Computed values

According to GGA-PBE, a two-dimensional crystal of boron nitride has an average in-plane Young's modulus of the sheet of 275.4 N/m.